| Compound | Space group | Case | Functional | Result |
|---|---|---|---|---|
| Cu2GaAlS4 | I-4 | -1.5% uniaxial strain along [110] | HSE06 | calculated smallest direct gap 2.686 eV; hole mass (harmonic mean over directions) 0.650 m_e; energy relative to the unstrained cell 1.392 meV/atom |
| inverse spinel dimagnesium titanate | #74 | ε_biax = +3% in the (001) plane | B3LYP | calculated smallest direct gap 4.572 eV |
| Ga3In3P2Sb4 | #8 | ε_biax = -3% in the (001) plane | PBE0 | calculated smallest direct gap 0.836 eV |
| Ga5Al3As8 | #8 | - | PBEsol | calculated smallest direct gap 0.769 eV |